1. HfN [Fm-3m], free-standing 1.05 nm diameter [110] nanowire, 24 atoms per repeat, as Hf12N12: DFT (r2SCAN) bond deficit of the ideal cut normalised to the bulk bond count (r_cut = 2.7 Å) 21 %, fraction of undercoordinated atoms in the ideal bulk-cut structure 58 %